Simulation summary

| compound | symmetry | functional | result |
|---|---|---|---|
| silver platinum oxide (AgPt3O6) | R-3m, #166 | r2SCAN meta-GGA | volume 13.1 Å³ per atom |
| spinel CdFe2O4 | Fd-3m | r2SCAN meta-GGA | shear modulus 48 GPa; Young's modulus 131 GPa |
| Bi2MgPtO6 | P21/c | r2SCAN meta-GGA | volume 12.6 Å³ per atom |
| potassium palladium fluoride (KPdF3) | Pnma, #62 | HSE06 hybrid DFT | volume 15.5 Å³ per atom |
| aluminum molybdenum oxide (AlMoO3) | R-3, #148 | r2SCAN meta-GGA | density 5.83 g/cm³; energy above competing phases 53 meV/atom; cohesive energy 6.10 eV/atom |
| Rb2NaIrF6 | Fm-3m | r2SCAN meta-GGA | bulk modulus 49 GPa |
| sodium lutetium oxide (Na3LuO3) | P6_3/mmc, #194 | r2SCAN meta-GGA | volume 14.6 Å³ per atom |
| RbTlIn2Te4 | I422 | HSEsol | volume 33.5 Å³ per atom |